DFT results

SnPdScLi in No. 216 by GGA-PBEsol -> E_form -0.85 eV atom⁻¹
CuAg in No. 123 by HSE06 hybrid DFT (remark: doubtful: it includes the strain energy of another functional's geometry) -> E_form 0.04 eV atom⁻¹
Ag2CdSiS3Se in Cm by GGA-PBEsol -> E_form -0.43 eV atom⁻¹
Cr8V in No. 139 by HSE06 hybrid DFT (remark: doubtful: it includes the strain energy of another functional's geometry) -> E_form 0.88 eV atom⁻¹
Li4Hf3TiRh4Pb4 in P-43m by HSE06 hybrid DFT -> E_form -0.63 eV atom⁻¹
Ir6Zn3AlGa2 in Cmmm by optB88-vdW (remark: doubtful: it includes the strain energy of another functional's geometry) -> E_form -0.34 eV atom⁻¹
AuPd3Sb8 in No. 148 by PET-OMAD-S (machine-learned potential) -> E_form -0.31 eV atom⁻¹
Zn5MgNi4Sr2 in No. 65 by r2SCAN-L -> E_form -0.21 eV atom⁻¹
K2CuO2 in I4/mmm by r2SCAN meta-GGA -> E_form -1.15 eV atom⁻¹
Ti2HfC3 in No. 139 by r2SCAN meta-GGA -> E_form -1.02 eV atom⁻¹
Ni3Fe2Mn5 in No. 65 by HSE06 hybrid DFT (remark: doubtful: it includes the strain energy of another functional's geometry) -> E_form 0.08 eV atom⁻¹
BaCoGa6 in P4/mmm by PET-OMat-S (machine-learned potential) -> E_form -0.30 eV atom⁻¹
Ga4In2Te3S3 in No. 8 by rVV10 -> E_form -0.46 eV atom⁻¹
BaSbAsO6 in No. 149 by GGA-PBEsol -> E_form -1.88 eV atom⁻¹
UZr3S4Se4 in No. 6 by r2SCAN meta-GGA -> E_form -1.60 eV atom⁻¹
Sn3Ni2 in No. 194 by DFT-LDA (remark: doubtful: it includes the strain energy of another functional's geometry) -> E_form -0.28 eV atom⁻¹
Ti6ZrHfGe4 in No. 38 by PET-OMAD-S (machine-learned potential) -> E_form -0.71 eV atom⁻¹
HfZrS2Te2 in C2/m, sheet, 1 layer by HSE06+D3(BJ) (remark: doubtful: it includes the strain energy of another functional's geometry) -> E_form -1.25 eV atom⁻¹
Sc8P2TeSeS4 in No. 12 by SOGGA (remark: doubtful: it includes the strain energy of another functional's geometry) -> E_form -1.68 eV atom⁻¹
LiNaC2N2 in No. 26 by PET-OMat-S+D3(BJ) (machine-learned potential) (remark: doubtful: it relaxed to a cell whose proportions differ from the given one's by over 8%) -> E_form -0.27 eV atom⁻¹
Pd6Te5S in No. 155 by PET-OMAD-S (machine-learned potential) -> E_form -0.31 eV atom⁻¹
PbZrO3 (lead(II) zirconate) in No. 167 by HSE06 hybrid DFT -> E_form -2.58 eV atom⁻¹
WMoPbK2O8 in No. 160 by vdW-DF (remark: doubtful: it includes the strain energy of another functional's geometry) -> E_form -2.29 eV atom⁻¹
Ag2BaTe2 in No. 62 by mBEEF (remark: doubtful: it includes the strain energy of another functional's geometry) -> E_form -0.93 eV atom⁻¹